First-principles data

YFe2B2 (space group I4/mmm) | DFT (r2SCAN) | volume: 12 Å^3/atom
CaTl2Pb (space group No. 123) | DFT (PBEsol) | net magnetic moment μ: 0.0 μ_B/atom
Zr2CN (space group No. 123) | r²SCAN+rVV10 | volume: 12 Å^3/atom
TlOCl (space group Pmmn) | hybrid DFT (HSE06) | calculated band gap: 1.9 eV
AgGaSe2 (space group P-4m2) | hybrid DFT (HSE06) | net magnetic moment μ: 0.0 μ_B/atom
Ba4Sb2O (space group No. 63) | DFT (r2SCAN) | conduction-band effective mass: 0.27 m_0
B2 ScPt | DFT (PBE) | net magnetic moment μ: 0.0 μ_B/atom
Lu2(CN2)Br4 (space group No. 12) | r²SCAN+D4 (remark: without LO-TO splitting) | highest phonon wavenumber at q = 0 (without LO–TO splitting): 2034 1/cm